Computed values

Compound, Case, Method, Remark, Result
Bi substituting for Cu at the Σ5 (210)[001] symmetric tilt grain boundary in fcc Cu, "one Bi atom per 0.14 nm² of boundary, pulled along its normal at 0 K with the lateral lattice held, 30-site bicrystal 3.6 Å across at its narrowest with boundaries 12 Å apart, strain counted from the clean bicrystal's length, tension positive", RPBE, not fully relaxed, normal component of stress at 20.25% extension 6.0 GPa; normal component of stress at 21% extension 4.8 GPa
Si27C18O45H54 model of organosilicate glass (SiCOH) with a methyl-to-silicon ratio of 2:3, "one Ar atom, diffusion bottleneck in a single cell, its center 1.8 Å from the closest atom of the guest-free glass, closest contact d(Ar–H) = 2.74 Å", rev-vdW-DF2 on r2SCAN+rVV10 geometries, not checked against measurements; the glass is a bond-switching model, "permeation energy barrier ΔE_perm (top of the easiest pathway through the glass, with the free gas as zero) 0.08 eV; activation energy for diffusion, from the most stable site to the top of the easiest path through the glass 0.29 eV"